DFT results

MnCrNbTe<sub>4</sub> in Cm
functional: r2SCAN meta-GGA
remark: has imaginary modes
most imaginary phonon frequency: -51 cm-1

AgCuP<sub>2</sub>O<sub>6</sub> in C2/c
functional: r2SCAN meta-GGA
remark: has imaginary modes
most imaginary phonon frequency: -28 cm-1
frequency of the highest phonon mode: 1324 cm-1
highest longitudinal-optic mode frequency at the Brillouin zone centre: 1324 cm-1

Sr3CrSb2O9 in P-3m1
functional: r²SCAN+U
remark: has imaginary modes
most imaginary phonon frequency: -137 cm-1

CaY2PdO6 in P21/c
functional: r2SCAN meta-GGA
remark: has imaginary modes
most imaginary phonon frequency: -70 cm-1
frequency of the highest phonon mode: 689 cm-1
highest longitudinal-optic mode frequency at the Brillouin zone centre: 689 cm-1

Sr<sub>2</sub>MnTeO<sub>6</sub> in I4/m
functional: r²SCAN+U
remark: has imaginary modes
most imaginary phonon frequency: -43 cm-1
frequency of the highest phonon mode: 721 cm-1
highest longitudinal-optic mode frequency at the Brillouin zone centre: 709 cm-1

SrZrO3 in R-3c
functional: r2SCAN meta-GGA
remark: has imaginary modes
most imaginary phonon frequency: -40 cm-1
frequency of the highest phonon mode: 801 cm-1

BaSn<sub>2</sub>IF<sub>5</sub> in Pmma
functional: r²SCAN+rVV10
remark: has imaginary modes
most imaginary phonon frequency: -36 cm-1
frequency of the highest phonon mode: 488 cm-1
highest longitudinal-optic mode frequency at the Brillouin zone centre: 488 cm-1

Rh<sub>3</sub>P<sub>2</sub> in P-4m2
functional: r2SCAN meta-GGA
remark: has imaginary modes
most imaginary phonon frequency: -51 cm-1
frequency of the highest phonon mode: 413 cm-1